The (010) face of CaSb2 (calcium diantimonide) (P21/m) (8.6 Å thick) was studied in r2SCAN meta-GGA, where its vacuum work function equals 4.00 eV.
An indium dopant on a germanium site (InGe) in GeSiO4 (I41md) (on 1 of 6 sublattice sites) was studied in PBE+D3 (remark: doubtful), where its net μ_spin per cell equals 0.003 μ_B and its largest atomic spin magnetic moment equals 0.000 μ_B.
The (101) surface of ThCr2Si2-type BaRu2As2 (I4/mmm) (4.0 Å film) was studied in DFT (PBEsol) (remark: doubtful: it includes the strain energy of another functional's geometry), where its specific surface energy equals 1.46 J/m2.
Within MEAM (force field), the (0001) surface of MnFe2Ni9 (P-3m1) (18.2 Å film) is found to have a specific surface energy of 1.82 J/m2.
P substituting for C (next to 2 Hf and 4 Ta) in HfTa3C4 (Pm-3m) (1 in 16) was studied in DFT (PBE), where its mean density of states in a window of roughly ±0.4 eV centred on EF equals 0.317 states/eV per atom.
Within DFT-LDA, AgCa(100) (Cmcm) (6.1 Å thick) is found to have a mean density of states in a window of roughly ±0.2 eV centred on EF of 0.473 states/eV per atom.
Within DFT (PBEsol), the (010) surface of TaW6 (Fmmm) (9.0 Å film) is found to have a calculated bandgap energy of 0.00 eV.
AlGa2InP4(010) (Cm) (4.0 Å thick) was studied in PBE+D3(BJ), where its calculated direct band gap equals 2.149 eV.
Within DFT-LDA, Cu2SrAs2 (P-3m1) is found to have a mean density of states in a window of roughly ±0.4 eV centred on EF of 0.601 states/eV per atom.
Within AM05, Ni2Al3 (R-3m) is found to have a mean density of states in a window of roughly ±0.2 eV centred on EF of 0.393 states/eV per atom.
Within MS2, the (001) face of BiPO4 (bismuth phosphate) (Cmcm) (10.8 Å thick) is found to have a CBM depth below vacuum of 3.25 eV.
Within HSEsol, the (11-20) surface of HgZnTe2 (R3m) (8.9 Å film) is found to have a calculated direct band gap of 1.782 eV.
The neutral aluminum vacancy (VAl) (next to 4 Ag, 6 Al and 2 Cu) in Al3Cu2Ag (P2/m) (36-atom cell, chemical potentials of the pure elements) was studied in DFT (PBEsol), where its E_form equals 0.61 eV.
Neutral indium on the gallium site (InGa) in MgGaInO4 (R3m) (28 atoms per supercell) was studied in r2SCAN meta-GGA, where its average outward relaxation of the first-neighbor shell around the defect equals 0.128 Å and its greatest distance moved by any host atom equals 0.133 Å.
In experiments on Zn (P63/mmc), the work function is 4.24 eV (average of many determinations). The (001) surface of Zn (Fm-3m) (9.6 Å film) was studied in rSCAN, where its vacuum work function equals 4.64 eV.
GaSc2InO6 (R3) was studied in DFT (PBEsol), where its arithmetic mean of the Voigt and Reuss shear moduli equals 74.16 GPa, its Young's modulus (Voigt–Reuss–Hill average) equals 196.4 GPa, its elastic constant C11 equals 310.2 GPa, its elastic constant C12 equals 162.2 GPa, its elastic constant C13 equals 123.1 GPa and its elastic constant C33 equals 254.3 GPa.
Within DFT (PBE), V substituting for Mn in beta-MnO2 (P42/mnm) (1 in 8) is found to have a mean density of states in a window of roughly ±0.4 eV centred on EF of 0.206 states/eV per atom, a spin polarisation of the electronic states near the Fermi level of 22.09 %, a net μ_spin per cell of 3.354 μ_B and a largest atomic spin magnetic moment of 2.543 μ_B.
Within DFT (PBEsol), GaInTe2(11-20) (R-3m) (4.2 Å thick) is found to have an ionization potential of 5.20 eV.
ZnMgO2(010) (Cm) (6.5 Å thick) was studied in DFT (PBE) (remark: doubtful: it includes the strain energy of another functional's geometry), where its specific surface energy equals 1.15 J/m2.
Experiment gives undoped BN (h-BN, P63/mmc) a band gap of 6.1 eV. Within HSEsol, Zn incorporated on the B sublattice in w-BN (on 1 of 24 sublattice sites) is found to have a calculated widest DOS gap near the Fermi level EF of 6.136 eV and a calculated energy gap between occupied and unoccupied states of 0.000 eV.
The neutral nitrogen vacancy (VN) (site 4 of 4) in Ge3N4 (germanium nitride) (P31c) (28 atoms per supercell) was studied in r2SCAN meta-GGA (remark: doubtful), where its net μ_spin per cell equals 0.408 μ_B and its largest atomic spin magnetic moment equals 0.055 μ_B.
NbTa2C3(100) (C2/m) (6.7 Å thick) was studied in PET-OMat-S (machine-learned potential), where its specific surface energy equals 1.24 J/m2.
NaKGeF6 (F-43m) was studied in DFT (PBE), where its calculated bandgap energy equals 5.67 eV.
InSc3Y2N6 (C2/m) was studied in PBE0, where its calculated widest DOS gap near the Fermi level EF equals 2.308 eV and its calculated energy gap between occupied and unoccupied states equals 2.308 eV.